Computed values

r2SCAN meta-GGA gives LiYMg8 [P3m1] a highest vibration at Γ, without the longitudinal shift of 296 cm⁻¹, a lowest optical vibration of 32 cm⁻¹ and a frequency of Y in step with its own copies of 65 cm⁻¹.

r2SCAN meta-GGA gives cesium lithium vanadium oxide (Cs₂LiVO₄) [Cmc2₁] a density of 4.25 g/cm³, an energy above competing phases of -28 meV/atom and a cohesive energy of 4.82 eV/atom.

r2SCAN meta-GGA gives LaCuZn12 [Fm-3c] (spin-orbit: if heavy) a resistivity at 300 K of a square wire 8 nm wide in r2SCAN, with any correction for spin-orbit coupling of 62.6 μΩ cm.

phonons alone in r2SCAN, at 300 K gives Mg₆Pd₃Sn intermetallic [Cmmm] a mean free path of electrons at 300 K in r2SCAN of 15.3 nm.

Boltzmann equation in r2SCAN+rVV10 gives Sr4Ga8Ge15 [R3] a mean width of the phonons, as a share of their frequency, in r2SCAN with dispersion forces at 300 K of 11.3 %.

r2SCAN+rVV10 predicts that Ga₃OCl₅(110) [P1̄] has a surface energy of 0.15 J/m2.

r2SCAN+rVV10 predicts that hafnium zirconium bromide (HfZrBr₈) [C2] has a shear modulus of 14 GPa and a Young's modulus of 35 GPa.

r2SCANh gives HP-Bi₂O₃ (remark: without LO-TO splitting) a top optical phonon of 581 cm-1.

r2SCAN meta-GGA gives Ag₆Mg₃Ge₄O₁₂ [C2/m] a width of the clear window above the lowest plasmon of 1.36 eV, a width of the hyperbolic range of photon energy of 1.76 eV, a chroma C* of 50, a lightness L* of 49, a redness a* of 46 and a yellowness b* of 18.

r2SCAN meta-GGA gives Ga₁₉Sb₁₅P₄ [R3] an energy of formation of -0.26 eV/atom.

r2SCAN, with HSE06's ε∞ gives pyrochlore Gd₂Sn₂O₇ a highest vibration at Γ, with the longitudinal shift of 733 cm⁻¹.

r2SCAN meta-GGA gives Mg₂GeS₃ [P3̄m1] a bulk modulus of 76 GPa.

r2SCAN meta-GGA predicts that platinum hafnium oxide (Pt₂HfO₆) [Pnnm] (temperature: 300) has a lattice thermal conductivity along c at 300 K by the Boltzmann equation in r2SCAN of 48.41 W/(m K).

r2SCAN+rVV10 predicts that potassium tin ruthenium fluoride (KSn₃RuF₃) [Pm3̄m] has a density of 6.49 g/cm³, an energy above competing phases of 133 meV/atom and a cohesive energy of 4.21 eV/atom.

rev-vdW-DF2 predicts that KMg₂SbP [P4/nmm] has an energy of formation of -0.53 eV/atom.

r2SCAN, from the Fermi surface predicts that Au3Hg [P-3m1] has a mean plasma frequency of 7.74 eV.